First-principles data

Formula & System & Functional & Remark & Result \\
\hline
entrance-channel complex of the gas-phase SiF4 + AlCl3 → SiClF3 + AlCl2F exchange reaction & spin singlet & ωB97X-D3(BJ) & - & r(Al–F) for the bond made in the reaction 2.05 Å; Al-F MBO (bond formed on reaction) 0.30 \\
pyridine adsorbed on fluorinated monoclinic ZrO2(-111), with 18.0 F per nm² & molecularly adsorbed at 0.75 per nm² & ωB97M-V//r2SCAN+rVV10 & not checked against measurements; the surface is metastable, as it has a lower form; a bond of the surface opens & adsorption energy, defined as E(adsorbate/surface) − E(surface) − E(free adsorbate) -1.43 eV \\